DFT results

With DFT-PBEsol, we obtain for ZrAuIn (110) in F4̄3m, #216 (20.4 Å slab) a vacuum work function of 4.12 eV. With DFT-PBEsol, we obtain for CoAu₅In₄ (010) in Cm, #8 (6.6 Å slab) (remark: doubtful) a vacuum work function of 4.55 eV. Calculations on Sc₅Ru₄Rh (110) in P4/mmm, #123 (9.0 Å slab) with DFT-HSE06 yield a vacuum work function of 3.92 eV. Calculations on Pt₃Ag (112̄0) in R3̄m, #166 (5.5 Å slab) with HISS yield a vacuum work function of 5.33 eV.